Computed values

DFT-HSE06 gives a C atom (bonded to 1 C at 1.67 Å and 4 Si at 1.78 to 1.89 Å; 1.7 Å from the defect's centre; 1.7 Å into the 4H-SiC from the interface at the Si face (0001) of 4H-SiC) at a C dangling bond (backed by three Si, a C adatom over a second-layer C) (charge +1; at the interface at the Si face (0001) of 4H-SiC) in a stack of SiO₂ (nitrided) on SiC (4H polytype, polar planes) (remark: one small model of the interface) a q_C (IAO, ground state) of -0.93 e.
RPBE predicts that the bcc Mo(110) / about 14 Å of melt-quenched MoO2 / bcc Mo(110) junction (the lowest in energy of 3 small samples, listed from the bottom up, close-packed rows parallel) (remark: the same calculation in r2SCAN missed its lab check; a learned potential made the glass) has a W_sep (rigid) at the weakest rigid cut of 1.86 J/m^2, a W_sep (relaxed) at the weakest rigid cut of 0.60 J/m^2, an unrelaxed Wad, lower Mo/MoO₂ of 9.41 J/m^2 and an unrelaxed separation work between the MoO₂ and the overlying Mo of 5.74 J/m^2.